Computed values

[HSE06 hybrid DFT] Sr2PAt [R-3m], S dopant on a P site (SP), 1/7 substitution: calculated width of the largest electronic gap close to EF = 2.338 eV, calculated HOMO-LUMO gap = 0.000 eV
[r²SCAN+D3(BJ)] La6Bi3SbTe2 [C2/m], neutral La vacancy (VLa) (next to 3 Bi and 3 Te), 36-atom supercell, referenced to the pure elements (remark: doubtful: it includes the strain energy of another functional's geometry): defect formation enthalpy ΔHf = 3.0 eV